Computed values

Crystal  Symmetry  Functional  Transverse speed of sound in a polycrystal [km/s]  Elastic Debye temperature [K]
Al2PAs  Pmn21  DFT-PBEsol  3.726  443.1
Mg5O6Zn  Cmmm, no. 65  DFT-PBE  5.175  799.2
N4PbSi2  Imma, no. 74  GFN1-xTB (tight binding)  4.261  638.0
Ge2Si  C2/m, no. 12  DFT-PBE  3.480  404.3